With r2SCAN+rVV10, we obtain for Sc4S4TeSe (C2/m) (remark: doubtful: it includes the strain energy of another functional's geometry) a formation energy of -2.05 eV/atom.